Simulation summary

According to the mean of r2SCAN and BEEF-vdW, atomic oxygen on the Re monolayer supported on Au(111) has an O chemisorption energy at 1/4 ML of -3.91 eV, a differential O chemisorption energy (1/4 → 1/2 ML) of -3.93 eV and a surface–subsurface layer swap energy with adsorbed O of 1.2 eV atom⁻¹.

According to r2SCAN (VASP, unrelaxed, k points: 2), B substituting for Si in plane 5 (site 2, 4 Si neighbors) at the a-Ti0.50Si0.50/Si interface, sample 10 has an E_seg relative to the bulk of -0.33 eV and an electron Schottky barrier shift ΔφBn of 1.142 eV.

According to r2SCAN (CP2K, on a learned potential's structure, mesh ang: 28, transmission mesh ang: 130), the Cu Σ17(530) GB (configuration 2) with interstitial O in position 1 has an area-specific resistance of 0.503 fΩ m².

According to DFT-r2SCAN, a Σ27(115) Co GB with O_i in cavity 1 has a ΔE_seg per defect of -1.03 eV, an interfacial energy of the grain boundary of 0.0400 J/m^2, an excess volume Vex of 0.511 angstrom and an area-specific resistance of 0.901 fΩ m².

At the r2SCAN (our DFT code, on a learned potential's structure, mesh ang: 45.5) level, the Mo Σ3(110) twist GB shows an interfacial energy of the grain boundary of 0.7 J/m^2.

According to HSE06 (VASP, on a learned potential's structure, mesh: 2), Ge hopping along Si²⁺-O-C(for Si³⁺) at a Si(110)/SiO2 interface, model D (across 12: Si-O-Si 134°) has a defect formation energy relative to the atom in c-Si of 2.46 eV.

According to the mean of r2SCAN and BEEF-vdW, O/Rh/Ir/Rh(111) at -2% strain has an O chemisorption energy at 1/4 ML of -1.94 eV, a frequency of the oxygen vibration normal to the surface at 1/4 ML coverage of 499 cm-1 and a surface–subsurface layer swap energy with adsorbed O of 0.21 eV atom⁻¹.

According to ωB97M-V (Psi4), the F(H3SiO)2Si-OH + HF + H2O reaction has a barrier height of -0.073 eV.

According to LDA (CP2K, on a learned potential's structure), a Σ9(221) grain boundary in Rh with Si in hole 2 and B for its roomy atom and Si for its tight atom has an area-specific resistance of 0.797 fΩ m².

At the DFT-r2SCAN level, C_Ge at the a-Ti0.62(Si,Ge)0.38/Si0.5Ge0.5 contact (plane 2, site 3, 2 Ge + 2 Si neighbours, sample 1) shows an extra volume due to the impurity atom of -18.9 Å^3, an energy left over after taking out the dopant atom of 0.49 eV and an absolute residual volume change after dopant removal of 1.6 Å^3.

At the CCSD(T) (Psi4, jul-cc-pV(D+d)Z) level, the reaction of HF with H2Si in an H-capped Si3O3 ring shows a barrier height of 0.673 eV.

At the DFT-r2SCAN level, B for Ge in plane 1 (site 5, with 4 Ti and 2 Ge as neighbours) at a contact of amorphous Ti0.50(Si,Ge)0.50 on Si0.5Ge0.5, wide sample 9 shows an extra volume due to the impurity atom of -9.40 Å^3, an energy left over after taking out the dopant atom of 0.00050 eV and an absolute residual volume change after dopant removal of 0.098 Å^3.

According to r2SCAN (our DFT code, on a learned potential's structure, mesh ang: 32), a Ru (10-12) GB with C segregated to interstice 3 and B to the expanded substitutional site (2-fold simulation cell) has a ΔE_seg per defect of -0.32 eV and an interfacial energy of the grain boundary of 0.72 J/m^2.

According to r2SCAN (VASP, relaxed, cells: 2, spin orbit: False), Sb substituting for Si in plane 2 (site 1, 4 Si neighbors) at the a-Mo0.33Si0.67/Si interface, sample 4 has an E_seg relative to the bulk of -0.7 eV, an electron Schottky barrier shift ΔφBn of -0.324 eV and an extra volume due to the impurity atom of 8.31 Å^3.

At the a tunnelling model on HSE06 + spin-orbit coupling level, P_Ge at the a-Ti0.50(Si,Ge)0.50/Si0.5Ge0.5 contact (plane 2, site 1, 2 Ge + 2 Si neighbours, sample 2) shows a log₁₀(ρc in Ω·cm²) of -9.12.

According to DFT-HSE06, Si diffusion via the O–Si⁴⁺–O path around site 9 in a-SiO2 with an O vacancy (∠Si–O–Si = 118°, 126°) has a defect formation energy relative to the atom in c-Si of 5.93 eV.

At the r2SCAN (CP2K, on a learned potential's structure, mesh ang: 27, transmission mesh ang: 130) level, a (11-24) grain boundary in Ru with interstitial C at site 3 shows an area-specific resistance of 0.646 fΩ m².

At the DFT-HSE06 level, the (CH2)_O→Si⁴⁺→O hop of Si at the Si(001)–SiO2 interface (model A, around no. 19, θ(Si–O–Si) = 144°, 155°) shows a defect formation energy relative to the atom in c-Si of 3.37 eV and a final-state energy relative to the initial state of the hop of 0.760 eV.

According to r2SCAN (VASP, unrelaxed, k points: 2), sulfur incorporated in the film on the silicon site surrounded by 4 titanium and 1 silicon atoms (site 1) in sample 1 of silicon contacted with amorphous Ti0.50Si0.50 has an E_seg relative to the bulk of -2.22 eV and an electron Schottky barrier shift ΔφBn of -0.035 eV.

At the the mean of r2SCAN and BEEF-vdW level, oxygen on Re(0001) at +3% strain shows a differential adsorption energy of oxygen on going from 1/2 to 1 monolayer of -3.12 eV and a surface–subsurface layer swap energy with adsorbed O of 0.00 eV atom⁻¹.

At the the mean of r2SCAN and BEEF-vdW level, O/Pt/Ir/Pt(111) at -2.3% strain shows an O chemisorption energy at 1/4 ML of -0.80 eV, a frequency of the oxygen vibration normal to the surface at 1/4 ML coverage of 463 cm-1 and a surface–subsurface layer swap energy with adsorbed O of -0.25 eV atom⁻¹.

At the r2SCAN (our DFT code, unrelaxed, k points: 2) level, P for Si in the film (site 13, with 6 Ti and 1 Si as neighbours) at a contact of amorphous Ti0.50Si0.50 on Si, sample 8 shows an E_seg relative to the bulk of -1.27 eV and an electron Schottky barrier shift ΔφBn of -0.01 eV.

According to HSE06 + spin-orbit coupling, As for Si in the film (site 9, with 6 Ti and 3 Si as neighbours) at a contact of amorphous Ti0.50Si0.50 on Si, sample 1 has an E_seg relative to the bulk of -0.87 eV and an electron Schottky barrier shift ΔφBn of 0.017 eV.

At the DFT-r2SCAN level, the Mo Σ7(123) GB with S substituting for Mo at the compressed site (2× supercell) shows a ΔE_seg per defect of -2.17 eV, an interfacial energy of the grain boundary of 1.09 J/m^2 and an excess volume Vex of 0.541 angstrom.

According to HSE06 + spin-orbit coupling, a substitutional gallium impurity at the amorphous-Ti0.50Si0.50-on-Si contact (sample 15, atomic plane 1, Si site 3, first shell of 2 Ti and 3 Si) has an E_seg relative to the bulk of -1.25 eV and an electron Schottky barrier shift ΔφBn of 0.096 eV.

According to kinetic Monte Carlo on BEEF-vdW (VASP), oxygen adsorbed on a single atomic layer of molybdenum on tungsten (110) after a dose of 1000 langmuir of O2 at 250 kelvin has an oxygen coverage of 1 ML.

At the r2SCAN (VASP, unrelaxed, k points: 4) level, As substituting for Ge in an amorphous Ti0.50(Si,Ge)0.50 contact film on Si0.5Ge0.5 (sample 6, site 6, 5 Ti and 2 Si neighbors) shows an E_seg relative to the bulk of -1.10 eV and an electron Schottky barrier shift ΔφBn of -0.015 eV.

At the HSE06 + spin-orbit coupling level, Sb substituting for Si in plane 4 (site 3, 4 Si neighbors) at the a-Ni0.50Si0.50/Si interface, sample 4 shows an E_seg relative to the bulk of -0.71 eV and an electron Schottky barrier shift ΔφBn of -1.145 eV.

At the r2SCAN (CP2K, on a learned potential's structure, mesh ang: 28, transmission mesh ang: 130) level, a Ru (21-30) GB with S segregated to interstitial site 1 and O to interstitial site 3 shows an area-specific resistance of 1.131 fΩ m².

According to r2SCAN (our DFT code), O2 on the oxygen-precovered (110) surface of vanadium (1/4 monolayer O) has a dissociation barrier of O2 of 0.00 eV, a dissociative ΔE_ads of O2 of -10.36 eV and a surface work function (WF) before interaction with the incident O2 of 4.67 eV.

At the the mean of r2SCAN and BEEF-vdW level, O* on +4%-strained Cu/Cu/Ni(111) shows an O chemisorption energy at 1/4 ML of -1.66 eV, a differential O chemisorption energy (1/4 → 1/2 ML) of -0.32 eV, a differential adsorption energy of oxygen on going from 1/2 to 1 monolayer of 1.10 eV and a surface–subsurface layer swap energy with adsorbed O of 0.00 eV atom⁻¹.

According to r2SCAN (our DFT code, on a learned potential's structure, mesh ang: 24, spin orbit: True), a Σ9(114) grain boundary in W with its roomy atom taken out has a ΔE_seg per defect of -3.49 eV.